Task: estimate the r²SCAN+rVV10 result for Hf(NMe2)4 adsorbed on bare amorphous HfO2 (coverage 0.84 × 10¹⁴ cm⁻², molecular state) (remark: one small patch, and a learned potential made the glass).
Answer: net Bader charge on the adsorbate 0.15 e and vacuum level shift on adsorption -0.55 eV

Task: estimate the r²SCAN+rVV10 result for GaMe3 adsorbed on hydroxylated monoclinic ZrO2(-111), with 2.3 terminal OH, 2.3 bridging OH and 2.3 H2O per nm² (coverage 0.75 × 10¹⁴ cm⁻², molecular state) (remark: a bond of the surface opens).
Answer: net Bader charge on the adsorbate -0.05 e and vacuum level shift on adsorption 0.21 eV

Task: estimate the rev-vdW-DF2 result for NH2 adsorbed on Rh(111) precovered with 1.3 hfac per nm² (1.57 nm² cell, hfac: hexafluoroacetylacetonate).
Answer: net Bader charge on the adsorbate -0.16 e, work function change on adsorption -0.17 eV and highest harmonic wavenumber of the adsorbate 3417 cm-1

Q: What does r²SCAN+rVV10 give for Zr(NMe2)4 adsorbed on bare MgO(100) (coverage 0.71 × 10¹⁴ cm⁻², molecular state)?
A: The net Bader charge on the adsorbate is -0.22 e and the vacuum level shift on adsorption is -0.05 eV.

Q: What does r²SCAN+rVV10 give for W(NtBu)2(NMe2)2 adsorbed on Ge(100)-(2×1), with one OH and one H on each dimer, and every OH on the same side of the row (coverage 0.39 × 10¹⁴ cm⁻², molecular state)?
A: The net Bader charge on the adsorbate is 0.04 e and the vacuum level shift on adsorption is -0.20 eV.

Q: What does rev-vdW-DF2 give for WCl adsorbed on (112)-oriented, Si-terminated tetragonal WSi2 after predeposition of 12.1 Si atoms per nm² (supercell area of 1.24 nm²)?
A: The net Bader charge on the adsorbate is -0.17 e, the work function change on adsorption is 0.08 eV and the highest harmonic wavenumber of the adsorbate is 267 cm-1.

Q: What does rev-vdW-DF2 give for Cl-precovered Ru(0001) (5.9 Cl per nm²) with adsorbed N2 (supercell area of 1.02 nm²)?
A: The net Bader charge on the adsorbate is -0.20 e, the work function change on adsorption is 0.14 eV and the highest harmonic wavenumber of the adsorbate is 2145 cm-1.

Q: What does rev-vdW-DF2 give for Al(CH3) on Al/Rh-terminated RhAl(110) with 8.9 preadsorbed C atoms/nm² (supercell area of 1.01 nm²) (remark: the surface itself rearranges; the layer rearranges into a lower form than its reference; may include a further rebuilding of the surface; the layer is metastable)?
A: The net Bader charge on the adsorbate is 1.49 e, the work function change on adsorption is 0.13 eV and the highest harmonic wavenumber of the adsorbate is 3008 cm-1.

Q: What does rev-vdW-DF2 give for AlCl3 adsorbed on Al-terminated Al3Ti(110) precovered with 6.4 I per nm² (1.4 nm² cell) (remark: an adsorbed state may be short-lived; the layer has a lower arrangement that the search missed)?
A: The net Bader charge on the adsorbate is -0.08 e, the work function change on adsorption is 0.80 eV and the highest harmonic wavenumber of the adsorbate is 550 cm-1.

Task: estimate the rev-vdW-DF2 result for Ta adatom on Si-terminated TaSi2(10-12) at an Si precoverage of 15.7 nm⁻² (supercell area of 1.53 nm²) (remark: the surface itself rearranges; the layer rearranges into a lower form than its reference; an adsorbed state may be short-lived; the layer is metastable).
Answer: net Bader charge on the adsorbate 0.75 e, work function change on adsorption 0.05 eV and highest harmonic wavenumber of the adsorbate 193 cm-1

Q: What does rev-vdW-DF2 give for COOH adsorbed on Mo(110) with a precoverage of 1.7 (CH3)3CN nm⁻² (supercell area of 1.75 nm²)?
A: The net Bader charge on the adsorbate is -0.98 e, the work function change on adsorption is 0.03 eV and the highest harmonic wavenumber of the adsorbate is 3542 cm-1.

Q: What does r²SCAN+rVV10 give for W(CO)6 adsorbed on an α-cristobalite SiO2(101) slab carrying 4.9 F per nm² (coverage 0.61 × 10¹⁴ cm⁻², molecular state)?
A: The net Bader charge on the adsorbate is 0.01 e and the vacuum level shift on adsorption is -0.13 eV.